1. rhombohedral AlCoLa₂O₆ (R-3): r2SCAN+U magnetization M 0.0 Bohr magnetons per atom
2. Mg3CuIn2 (P4/mmm): DFT (r2SCAN) magnetization M 0.0 Bohr magnetons per atom
3. cubic Ga₃BaSCl₃ (Pm-3m): r2SCAN+D3 magnetization M 0.0 Bohr magnetons per atom
4. orthorhombic YSCl (Pmmn): r2SCAN+D4 magnetization M 0.0 Bohr magnetons per atom
5. chalcopyrite magnesium germanium arsenide: DFT (PBE) magnetization M 0.0 Bohr magnetons per atom
6. hexagonal Zn₃Y₂P₄ (P6₃/mmc): DFT (r2SCAN) magnetization M 0.0 Bohr magnetons per atom
7. monoclinic TaPbBrF₆ (Cm): DFT (r2SCAN) magnetization M 0.0 Bohr magnetons per atom
8. triclinic GaLiF₃ (P-1): DFT (r2SCAN) magnetization M 0.0 Bohr magnetons per atom
9. KAs4O6Br (P6/mmm): r2SCAN+rVV10 magnetization M 0.0 Bohr magnetons per atom
10. tetragonal SnCrCs₂Br₆ (P4/mmm): r2SCAN+rVV10 magnetization M 0.0 Bohr magnetons per atom
11. orthorhombic CdAg₂SiO₄ (Pna2₁): r2SCAN+rVV10 magnetization M 0.0 Bohr magnetons per atom
12. β-cobalt oxyhydroxide: DFT (PBEsol) magnetization M 0.0 Bohr magnetons per atom